{"formula": "AlB₃N₄", "sg": "#44", "case": "at p = 4.5 GPa", "xc": "r2SCAN+D3(BJ)", "largest N–ligand distance in the first coordination shell [Å]": 1.556, "(V − V_0)/V_0 [%]": -9.191}
{"formula": "Sn₃Ge₂SiN₈", "sg": "#6", "case": "uniaxially strained by +0.75% along [100]", "xc": "DFT (PBE)", "largest N–ligand distance in the first coordination shell [Å]": 2.056, "mean lateral strain ε_lat [%]": -0.198}
{"formula": "Al₅NP₄", "sg": "#44", "case": "uniaxially strained by +1.6% along [010]", "xc": "DFT (PBE)", "largest N–ligand distance in the first coordination shell [Å]": 2.115, "mean lateral strain ε_lat [%]": -0.462}
{"formula": "HfTi₃N₂", "sg": "#38", "xc": "DFT (PBEsol)", "largest N–ligand distance in the first coordination shell [Å]": 2.193}
{"formula": "InGa₅N₆", "sg": "#8", "case": "-1.5% equibiaxial strain in (001)", "xc": "DFT (PBEsol)", "largest N–ligand distance in the first coordination shell [Å]": 2.107, "relative change in the (001) interplanar spacing [%]": 1.226}
{"formula": "Sc₂AlInN₄", "sg": "#25", "case": "-2.4% equibiaxial strain in (001)", "xc": "DFT (PBEsol)", "largest N–ligand distance in the first coordination shell [Å]": 2.338, "relative change in the (001) interplanar spacing [%]": 1.445}
{"formula": "YSc₂In₂N₅", "sg": "#71", "xc": "DFT (PBE)", "largest N–ligand distance in the first coordination shell [Å]": 2.408}
{"formula": "Sc₅InN₆", "sg": "#10", "case": "uniaxially strained by -1% along [010]", "xc": "DFT (PBE)", "largest N–ligand distance in the first coordination shell [Å]": 2.354, "mean lateral strain ε_lat [%]": 0.204}
{"formula": "GaB₂N₂As", "sg": "#8", "case": "+2.4% equibiaxial strain in (001)", "xc": "DFT-LDA", "largest N–ligand distance in the first coordination shell [Å]": 1.806, "relative change in the (001) interplanar spacing [%]": -1.467}
{"formula": "GaB₃N₃As", "sg": "#8", "case": "at p = 3 GPa", "xc": "rev-vdW-DF2", "largest N–ligand distance in the first coordination shell [Å]": 1.577, "(V − V_0)/V_0 [%]": -6.371}
{"formula": "YScGaN₃", "sg": "#8", "case": "+1.5% equibiaxial strain in (001)", "xc": "DFT (PBEsol)", "largest N–ligand distance in the first coordination shell [Å]": 2.444, "relative change in the (001) interplanar spacing [%]": -1.146}
{"formula": "manganese silicon nitride (MnSiN₂)", "sg": "#33", "case": "-1% equibiaxial strain in (010)", "xc": "r2SCAN meta-GGA", "largest N–ligand distance in the first coordination shell [Å]": 1.744, "relative change in the (010) interplanar spacing [%]": 0.852}
{"formula": "Ti4CN3", "sg": "Cmmm", "case": "+3.6% uniaxial strain along [001]", "xc": "DFT (PBE)", "largest N–ligand distance in the first coordination shell [Å]": 2.176, "mean lateral strain ε_lat [%]": -0.748}
{"formula": "GeSi₂N₄", "sg": "#11", "case": "at p = 5 GPa", "xc": "DFT (PBEsol)", "largest N–ligand distance in the first coordination shell [Å]": 1.838, "(V − V_0)/V_0 [%]": -2.122}
{"formula": "YGa₂AlN₄", "sg": "#6", "case": "uniaxially strained by -1.6% along [100]", "xc": "DFT (PBEsol)", "largest N–ligand distance in the first coordination shell [Å]": 2.284, "mean lateral strain ε_lat [%]": 0.483}
{"formula": "Hf₃AlN", "sg": "#63", "case": "+0.75% equibiaxial strain in (001)", "xc": "DFT (PBE)", "largest N–ligand distance in the first coordination shell [Å]": 2.266, "relative change in the (001) interplanar spacing [%]": -0.537}
{"formula": "InBN₂", "sg": "#8", "case": "uniaxially strained by +1% along [010]", "xc": "r2SCAN meta-GGA", "largest N–ligand distance in the first coordination shell [Å]": 1.547, "mean lateral strain ε_lat [%]": -0.201}
{"formula": "TiMoN₂", "sg": "#25", "case": "-1% equibiaxial strain in (100)", "xc": "DFT (PBEsol)", "largest N–ligand distance in the first coordination shell [Å]": 2.145, "relative change in the (100) interplanar spacing [%]": 0.361}
{"formula": "Li4ScNbN4", "sg": "P2/m", "case": "-3% uniaxial strain along [100]", "xc": "DFT (PBEsol)", "largest N–ligand distance in the first coordination shell [Å]": 2.217, "mean lateral strain ε_lat [%]": 0.444}
{"formula": "Al3B4N7", "sg": "Cm", "case": "at 4 GPa", "xc": "r2SCAN+rVV10", "largest N–ligand distance in the first coordination shell [Å]": 1.576, "(V − V_0)/V_0 [%]": -8.356}
{"formula": "Hf₃ZrC₂N₂", "sg": "#6", "case": "uniaxially strained by +1% along [001]", "xc": "DFT (PBEsol)", "largest N–ligand distance in the first coordination shell [Å]": 2.326, "mean lateral strain ε_lat [%]": -0.217}
{"formula": "InGaAl2N4", "sg": "Pm", "case": "-2.4% biaxial strain in the (010) plane", "xc": "DFT (PBEsol)", "largest N–ligand distance in the first coordination shell [Å]": 2.130, "relative change in the (010) interplanar spacing [%]": 1.914}
{"formula": "Sb₄N₃F₃", "sg": "#12", "case": "at p = 6 GPa", "xc": "DFT (PBEsol)", "largest N–ligand distance in the first coordination shell [Å]": 2.951, "(V − V_0)/V_0 [%]": -9.300}
{"formula": "TaNbN₂", "sg": "#12", "case": "-3% equibiaxial strain in (001)", "xc": "DFT (PBEsol)", "largest N–ligand distance in the first coordination shell [Å]": 2.240, "relative change in the (001) interplanar spacing [%]": 2.093}